Simulation summary

r2SCAN shifted to the HSE06 gap predicts that Li4RuH6 (space group R-3c) has a direct absorption edge (α = 1 μm⁻¹) of 4.12 eV, a theoretical absorption threshold measured from the band-gap energy of 0.25 eV, a direct absorption edge (α = 10 μm⁻¹) of 4.57 eV, an absorption coefficient at 589 nm from direct transitions of 0.00 per μm and an ideal solar cell efficiency η (thickness L = 0.5 μm, direct absorption) of 0.0 %.

HSE06 gives Ru3Sn2S2 (space group R-3m) a theoretical VBM–CBM gap of 0.0 eV.

r2SCAN predicts that PbGaNbO5 (space group C2/c) has a Nb-site Vzz of 5.61 ×10²¹ V/m², a quadrupole asymmetry parameter for niobium of 0.41, a magnitude of the Nb quadrupole coupling constant of 43.4 MHz and a highest pure quadrupole resonance frequency of niobium of 7.14 MHz.

r2SCAN predicts that Sc2TiIr3 (space group Cmmm) has an intraband plasma frequency of 5.14 eV, a r.m.s. Fermi speed of 5.48 ×10⁵ m/s, a ρλ of 11.0 ×10⁻¹⁶ Ω m², a minimum plasma frequency of 3.42 eV, a maximum plasma frequency of 6.08 eV and an electrical resistivity times electron mean free path (ρ·λ) for transport along the best axis of 7.90 ×10⁻¹⁶ Ω m².